| Compound | Symmetry | Method | ΔEf [eV per atom] |
|---|---|---|---|
| Ca4SeTe3 | No. 65 | r2SCAN | -2.0 |